Computed values

According to HISS, orthorhombic Nb2CoSi2 (space group #71) has a volume of 13.7 Å³ per atom.